Simulation summary

The reaction O-H* + ZrCl4 → O-ZrCl3* + HCl at a full inhibitor layer of aniline (bound by aniline + OH* → C6H6N* + H2O; 4.2 per nm²) on amorphous HfO2 with 6.7 OH per 100 Å² of surface (1.19 nm² periodic slab, gas held at 10 Pa) was studied in transition-state theory on r²SCAN+rVV10 (remark: not checked against measurements; one patch of a glass that a learned potential made; with estimated vibrations), where its Arrhenius activation energy of the reaction from the adsorbed state (250 °C) equals 1.21 eV, its log10 of the prefactor of the reaction from the adsorbed state in s⁻¹ (250 °C) equals 13.1, its log10 of the rate constant of the reaction from the adsorbed state in s⁻¹ (250 °C) equals 1.5, its log10 of the reverse rate constant in s⁻¹ (250 °C) equals 1.5 and its log10 of the reaction probability per collision (250 °C) equals -11.0. Dicarbonyl(cyclopentadienyl)(ethyl)ruthenium adsorbed on a full inhibitor layer of acetic acid (bound by AcOH → C2H3O2* + ½ H2; 5.6 per nm²), less one molecule per cell, on bare TiN(100) (1.78 nm² cell, gas at 10 Pa) was studied in transition-state theory on r²SCAN+rVV10 (remark: not checked against measurements; with estimated vibrations), where its log10 of the equilibrium fractional coverage by the intact molecule, ignoring reactions (250 °C) equals -2.9. Within transition-state theory on ωB97M-V//r²SCAN+rVV10, the reaction [C6H5O3P]H* + MoO2Cl2 → [C6H5O3P]MoO2Cl* + HCl at a full inhibitor layer of phenylphosphonic acid (bound by PhPO3H2 + OH* → PC6H6O3* + H2O; 3.4 per nm²), less one molecule per cell, on amorphous SiO2 with 4.1 OH per 100 Å² of surface (1.45 nm² periodic slab, gas held at 10 Pa) (remark: not checked against measurements; a chelated product may be lower; one patch of a glass that a learned potential made; the slab has a lower form; with estimated vibrations) is found to have a log10 of the reverse rate constant in s⁻¹ (400 °C) of 11.2.